Calculated properties

Crystal; System; Theory; Remark; Hf 4f7/2 binding energy (referenced to the vacuum level of the adsorbate-free surface, calibrated to one measured line) [eV]
(-111)-oriented monoclinic HfO2 with a hydroxylated surface holding 2.3 terminal OH, 2.3 bridged OH and 2.3 H2O per square nanometre; "Hf atom (in C12H33HfN4; bonded to 4 N, and to 2 O of the surface) of reacted Hf(NEtMe)4 (turned into C12H33HfN4 (with H from the slab, on Hf and O)), coverage 0.76 per nm²"; HSE06 ΔSCF on r²SCAN+rVV10 geometries; "its lab check passed, but had no case like this; its calibration, in a metal, may not carry over; other products may be lower; less sure for a transition metal in a compound"; 20.77